At the HSE06 at r2SCAN's lattice level, the B_Si-O_C associate in 3C-SiC (3C polytype, charge +1, C3v symmetry) shows a mean separation of the defect's boron atom from 3 neighbouring carbon atoms of 1.635 angstrom and a mean separation of the defect's oxygen atom from 3 neighbouring silicon atoms of 1.849 angstrom.